Computed values

1. ZnCl2 adsorbed on the α-cristobalite SiO2 (101) surface (4.9 single silanols nm⁻²), molecularly adsorbed at 0.61 per nm²: rev-vdW-DF2//r2SCAN+rVV10 (remark: the same calculation in r2SCAN+rVV10 missed its lab check) adsorption energy, defined as E(adsorbate/surface) − E(surface) − E(free adsorbate) -1.07 eV